{"compound": "Sb for Ge in plane 4 (site 6, with 2 Ge and 2 Si as neighbours) at a contact of amorphous Ti0.50(Si,Ge)0.50 on Si0.5Ge0.5, wide sample 6", "method": "a tunnelling model on HSE06 + SOC", "log10 of the contact resistivity in Ω cm²": -9.16}
{"compound": "O2 on the oxygen-precovered (0001) surface of rhenium (3/4 monolayer, +2% strain)", "method": "r²SCAN (VASP)", "O2 dissociation barrier [eV]": 0.03, "O2 dissociative adsorption energy [eV]": -6.93, "work function before O2 arrives [eV]": 6.14}
{"compound": "Σ7(123) molybdenum grain boundary with sulfur segregated to interstitial site 1, carbon to interstitial site 3 and sulfur to the small-volume substitutional site", "method": "PET-MAD (a learned potential, grain ang: 16, relaxed ang: 12)", "segregation energy per defect [eV]": -1.75, "excess volume [Å]": 1.59}
{"compound": "Ge-site C at the junction of amorphous Ni0.50Ge0.50 with Ge (sample no. 1, layer 1, site no. 4, local environment: 1 Ni, 3 Ge)", "method": "PET-MAD (a learned potential, unrelaxed)", "segregation energy from the bulk [eV]": 0.64}